Relaxed structures from a DFT study of the gas-phase protolysis Ta(OH)Br4 + H2O → Ta(OH)2Br3 + HBr

They can include metastable forms and fragments. Learned potentials proposed many of the starting structures.

A free molecule (4 Br, 1 H, 1 O and 1 Ta atoms, singlet), relaxed in ωB97X-D3(BJ):
7
pbc="F F F"
Ta 0.307 -0.008 0.061
Br 1.772 0.756 -1.714
Br 1.049 -1.74 1.588
Br -0.616 -1.758 -1.459
Br 1.112 1.754 1.57
O -1.423 0.677 0.199
H -2.201 0.319 -0.246

The reactants' complex (4 Br, 3 H, 2 O and 1 Ta atoms, singlet), relaxed in ωB97X-D3(BJ):
10
pbc="F F F"
Ta 0.168 0.221 -0.386
Br -1.389 1.971 0.47
Br 1.615 -1.811 -0.389
Br 2.09 1.58 0.349
Br -1.822 -1.302 -0.653
O 0.216 0.663 -2.154
H -0.027 0.683 -3.081
O -0.03 -0.433 1.795
H 0.067 -1.393 1.885
H -0.89 -0.179 2.164
